DFT results

Al (aluminum) in Fm-3m, (111) cleavage with As replacing Al atoms at the fracture plane, As areal density 3.63 nm⁻², i.e. 1 per 4 in-plane primitive cells, uncharged cell, interlayer spacing 2.30 Å at the cut / DFT (r2SCAN) (remark: this method missed its lab check) / change in relaxed ideal work of fracture per As atom (energy at the new surface minus that in the bulk, negative if embrittling) -0.89 eV / relaxed (W_sep − W_sep,pure)/W_sep,pure -27.5 %
Rh in Fm-3m, cleavage through a sheet of As on Rh sites in the (111) plane, 4.0 As per nm² or 1 per 4 primitive cells of the plane, neutral cell, cut between atomic planes 2.19 Å apart / RPBE on rescaled r2SCAN geometries (remark: the same calculation in r2SCAN missed its lab check) / change in relaxed ideal work of fracture per As atom (energy at the new surface minus that in the bulk, negative if embrittling) -1.21 eV / relaxed (W_sep − W_sep,pure)/W_sep,pure -20.6 %
Cu in Fm-3m, cleavage through a sheet of As on Cu sites in the (111) plane, 4.52 As per nm² or 1 per 4 primitive cells of the plane, neutral cell, cut between atomic planes 2.06 Å apart / PBEsol on rescaled r2SCAN geometries (remark: the same calculation in r2SCAN missed its lab check) / change in relaxed ideal work of fracture per As atom (energy at the new surface minus that in the bulk, negative if embrittling) -1.15 eV / relaxed (W_sep − W_sep,pure)/W_sep,pure -25.4 %
Si (silicon) in Fd-3m, (100) cleavage with As replacing Si atoms at the fracture plane, As areal density 1.69 nm⁻², i.e. 1 per 4 in-plane primitive cells, uncharged cell, interlayer spacing 1.36 Å at the cut / HSE06 on r2SCAN geometries (remark: not checked against measurements) / change in relaxed ideal work of fracture per As atom (energy at the new surface minus that in the bulk, negative if embrittling) -1.71 eV / relaxed (W_sep − W_sep,pure)/W_sep,pure -16.2 % / relaxed cleavage energy (sum over both faces) 2.41 J/m²